DFT results

amorphous GaZnO_x (Ga/Zn = 2/1), O atom (bonded to 2 Ga and 1 Zn; 2.98 Å from the defect) at interstitial H (charge -1; as H on metal; nearest metals Zn at 1.6 Å, Zn at 1.7 Å, Zn at 2.8 Å, Ga at 3.0 Å and Zn at 3.1 Å)
functional: r2SCAN meta-GGA
remark: not checked against measurements; a learned potential made the glass; usually not the lowest form at this charge; without the cell's charged background, about 0.2 eV higher per unit of positive charge; with the core hole its sign may differ
initial-state O 1s binding-energy shift (relative to its element's mean in the defect-free film): -0.06 eV
initial-state O 1s binding-energy shift (relative to the same atom without the defect): -0.01 eV

amorphous InZnO_x (In/Zn = 1/5), O atom (bonded to 1 In and 3 Zn; 2.97 Å from the defect) at an O vacancy (charge 0; the missing O was bonded to 4 Zn; nearest metals Zn at 1.6 Å, Zn at 1.7 Å, Zn at 1.8 Å, Zn at 2.0 Å and Zn at 3.4 Å)
functional: r2SCAN meta-GGA
remark: not checked against measurements; a learned potential made the glass; with the core hole its sign may differ
initial-state O 1s binding-energy shift (relative to its element's mean in the defect-free film): -0.55 eV
initial-state O 1s binding-energy shift (relative to the same atom without the defect): -0.13 eV

amorphous InGaZnO_x (In/Ga/Zn molar ratio 2/1/1), O atom (bonded to 4 In; 2.78 Å from the defect) at an O vacancy (charge +2; the missing O was bonded to 3 In and 1 Zn; nearest metals In at 2.2 Å, In at 2.4 Å, In at 2.4 Å, Zn at 2.9 Å and Ga at 3.5 Å)
functional: r2SCAN meta-GGA
remark: not checked against measurements; a learned potential made the glass; includes a lasting rearrangement of the glass; without the cell's charged background, about 0.2 eV higher per unit of positive charge; with the core hole its sign may differ
initial-state O 1s binding-energy shift (relative to its element's mean in the defect-free film): 0.16 eV
initial-state O 1s binding-energy shift (relative to the same atom without the defect): 0.34 eV

am-Ga2O3, O atom (bonded to 3 Ga; 3.26 Å from the defect) at an O vacancy with one H 2.6 Å away (charge -1; as H on metal; the missing O was bonded to 4 Ga; the metals nearest to the vacant site are Ga at 1.5 Å, Ga at 1.8 Å, Ga at 2.3 Å, Ga at 2.3 Å and Ga at 3.3 Å)
functional: r2SCAN meta-GGA
remark: not checked against measurements; a learned potential made the glass; metals trap two of the electrons; without the cell's charged background, about 0.2 eV higher per unit of positive charge; with the core hole its sign may differ
initial-state O 1s binding-energy shift (relative to its element's mean in the defect-free film): -0.02 eV
initial-state O 1s binding-energy shift (relative to the same atom without the defect): -0.16 eV